Within transition-state theory with Eckart tunneling on PW6B95-D3(BJ)//ωB97X-D3(BJ), the gas-phase reaction MoOCl4 + C6H5OH → Mo(OC6H5)(OH)Cl4 (second reactant: a molecular model of a phenolic hydroxyl; surface modeled: an oxidised carbon mask, or a resist) (remark: not checked against measurements) is found to have a log10 of the rate constant in cm³ molecule⁻¹ s⁻¹ (100 °C, high-pressure limit) of -28.6, a log10 of the rate constant in cm³ molecule⁻¹ s⁻¹ (200 °C, high-pressure limit) of -25.9, a log10 of the rate constant in cm³ molecule⁻¹ s⁻¹ (300 °C, high-pressure limit) of -24.2 and a log10 of the rate constant in cm³ molecule⁻¹ s⁻¹ (400 °C, high-pressure limit) of -22.9.
The O atom (of those within 4 Å) whose 1s level changes most at an O vacancy holding one H (charge +1) in low-density a-InGaZnO4 (ρ = 5.24 g/cm³) was studied in r²SCAN (remark: such values missed their lab check; a learned potential made the glass; some sites aren't minima in HSE06; some sites include a lasting rearrangement of the glass), where its size of the quadrupole coupling C_Q of ¹⁷O (mean over 24 sites) equals 4.30 MHz, its size of the quadrupole coupling C_Q of ¹⁷O (lowest of 24 sites) equals 1.95 MHz, its size of the quadrupole coupling C_Q of ¹⁷O (highest of 24 sites) equals 6.66 MHz, its scatter (1σ) of the size of the quadrupole coupling C_Q of ¹⁷O (over 24 sites) equals 1.24 MHz, its size of the quadrupole coupling C_Q of ¹⁷O (mean over the 5 sites where it's bonded to 1 Ga and 2 Zn) equals 4.86 MHz and its size of the quadrupole coupling C_Q of ¹⁷O (mean over the 6 sites where it's bonded to 1 In, 1 Ga and 1 Zn) equals 5.06 MHz.
the reaction of the F⁻ anion with Si(OH)3–OSi(OH)3 (model compound for SiO2) that cleaves the Si–O linkage in water (2 extra explicit H2O, [etchant] = 1 M, associative pathway) was studied in PBE0-D3(BJ)/SMD//B3LYP-D4 (remark: this method missed its lab check; the change with temperature is unreliable), where its log10 of the Eyring rate per bond in s⁻¹ (80 °C, 1 mol/L of etchant) equals 3.1.
the gas-phase reaction Al(MeCp)I2 → Al(MeCp)I + I was studied in a collision-limit estimate on ωB97M-V//PBE0-D3(BJ) with Lindemann falloff (remark: not checked against measurements), where its log10 of an upper bound on the rate constant in s⁻¹ (300 °C, in 100 Pa of N2) equals -11.3.
Within r2SCAN-D4//ωB97X-D3(BJ), the gas-phase ion-pair dissociation e⁻ + BFBr2 → BBr2⁺ + F⁻ + e⁻ (remark: not checked against measurements) is found to have a thermochemical threshold energy at 0 K of 10.81 eV.
AlHCl* on Mo(110) was studied in rev-vdW-DF2 (remark: some starts fell apart, so it may be short-lived), where its shortest bond from adsorbate Al to surface Mo equals 2.58 Å, its shortest bond from adsorbate H to surface Mo equals 1.82 Å, its Al-Cl bond length within the adsorbate equals 2.11 Å and its Al-H bond length within the adsorbate equals 1.80 Å.
the gas-phase oxidative addition of H2O to Co(CO)3 to form CoH(OH)(CO)3 was studied in r2SCAN-D4//ωB97X-D3(BJ) (remark: the same calculation in ωB97M-V missed its lab check on activation energies), where its activation enthalpy at 298 K (from separated reactants, doublet path) equals 69.2 kJ/mol.
Within RPBE//r2SCAN+rVV10, the reaction HBr(g) → HBr(surface, split or whole) on rearranged form of bare β-Ga2O3(010), after adsorbing 0.7 HBr per nm² (1.37 nm² cell) (remark: not checked against measurements) is found to have a mean reaction energy (from zero up to this coverage) of -1.80 eV.